Simulation summary

crystal	theory	remark	calculated Tauc gap [eV]	refractive index at 633 nm
non-crystalline 45ZrO2-30TiO2-20PbO-5HfO2 (mol%)	r2SCAN with HSE06's shift	a learned potential made the glass	3.84	2.262
amorphous Hf oxynitride with 34% N	r2SCAN with HSE06's shift	a learned potential made the glass	3.55	2.385